DFT results

NaInPu2Cl8 (P2/m); DFT-HSE06; calculated lowest direct bandgap: 2.64 eV